DFT results

Formula & Symmetry & Case & Theory & Remark & Result \\
\hline
Hf$_{5}$N$_{5}$O$_{2}$ & #12 & ε$_{biax}$ = +1.6% in the (001) plane, all other strains zero & PET-OMat-S (machine-learned potential) & - & strain energy per atom 11.40 meV per atom; ⟨σ$_{∥}$⟩ (tension positive) 9.445 GPa \\
Al$_{2}$LaLuO$_{6}$ & #44 & - & PBEsol+D3(BJ) & - & theoretical bandgap energy 4.36 eV \\
HfWSiC & Pmmm & - & GGA-PBEsol & doubtful & ⟨v$_{F}$⟩ 5.031 10⁵ m/s \\
Ba$_{3}$HfO$_{9}$Ti$_{2}$ & #123 & under uniaxial strain of +2% in the [001] direction & optB88-vdW & - & electron effective mass m* 0.66 m0 \\
IIn$_{4}$SSe$_{2}$ & #8 & pressurized to 4 GPa & rev-vdW-DF2 & - & average volume per atom 25.6 Å³ per atom \\
CuAu-ordered Ga2SbAs & P-4m2 & +0.8% biaxial strain in the (100) plane & GGA-PBEsol & without LO-TO splitting & highest Γ-point phonon frequency 240 1/cm \\
orthorhombic NiSiTi & - & ε$_{biax}$ = +2% in the (001) plane, all other strains zero & GGA-PBE & - & average nearest-neighbor distance ⟨d$_{NN}$⟩ 2.433 Å; shortest Ni nearest-neighbour distance 2.334 Å; longest center-to-vertex distance in the Ni coordination polyhedron 2.965 Å \\
GeO$_{8}$SiSn$_{2}$ & #71 & - & GGA-PBEsol & - & average volume per atom 10.4 Å³ per atom \\
Sc5AlIn2N8 & P2 & - & GGA-PBE & - & electron effective mass m* 0.46 m0 \\
ScIn4Al3N8 & Pm & - & DFT-LDA & doubtful: it includes the strain energy of another functional's geometry & formation enthalpy -1.09 eV/atom \\
Cr$_{3}$N$_{7}$Zr$_{4}$ & #12 & under uniaxial strain of -3% in the [100] direction & HSE & - & total magnetic moment per atom 0.57 μ_B/atom \\
Sr2TiSnO6 & Fm-3m & at 1.5 GPa & rigid-ion Morse (force field) & - & average volume per atom 12.6 Å³ per atom \\
Mg2TiSiO6 & R-3 & R-3 order with 100% unlike pairs & GGA-PBEsol & - & electron effective mass m* 1.90 m0 \\
ordered PbS$_{0.5}$Se$_{0.5}$ & #166 & pressurized to 2 GPa & rev-vdW-DF2 & - & average volume per atom 26.9 Å³ per atom \\
ordered Mg$_{0.5}$Zn$_{0.5}$O & #160 & - & GGA-PBEsol & - & formation enthalpy -2.08 eV/atom \\
Fe$_{5}$Ni$_{5}$Y$_{2}$ & #38 & ε$_{biax}$ = +2% in the (001) plane & GGA-PBE & - & total magnetic moment per atom 1.15 μ_B/atom \\
Zn2CdO3 & Cmc21 & +3% biaxial strain in the (001) plane, other dimensions held & PBE+D3 & - & theoretical bandgap energy 0.26 eV \\
MoTi & #65 & - & GGA-PBEsol & - & average volume per atom 15.4 Å³ per atom \\
titanium arsenide (TiAs) & #216 & - & PET-OMat-S (machine-learned potential) & - & average volume per atom 23.9 Å³ per atom \\
Al$_{2}$NiRh & #123 & under uniaxial strain of -1.2% in the [001] direction & GGA-PBE & - & lowest zone-center optical phonon frequency (negative if imaginary) 147.6 1/cm \\
Cs$_{4}$K$_{2}$Mn$_{2}$O$_{5}$ & #12 & - & PBE+U & - & total magnetic moment per atom 0.00 μ_B/atom \\
CCdSSi & #156 & - & GGA-PBE & - & directional harmonic mean hole mass ⟨1/m$_{h}$*⟩⁻¹ 0.413 m0 \\
Al$_{5}$AsIn$_{2}$P$_{2}$Sb$_{4}$ & #8 & - & GGA-PBEsol & - & cell parameter a 18.39 Å; b 4.228 Å; c lattice constant 10.38 Å; mass density 4.383 g cm⁻³; average nearest-neighbor distance ⟨d$_{NN}$⟩ 2.523 Å; β angle of the conventional unit cell 111.9 degrees \\
Cr2PAs & Pmn21 & +3% uniaxial strain along [010], other dimensions held & TPSS & - & theoretical bandgap energy 0.00 eV \\